Calculated properties

We ran BEEF-vdW on rescaled rev-vdW-DF2 geometries on diffusion of subsurface B toward the stepped Rh(211) surface (1.4 B atoms/nm², from its most stable site up to 2.15 Å deep to that on the surface) (remark: not checked against measurements) and found that its overall barrier (without zero-point energy) is 0.53 eV.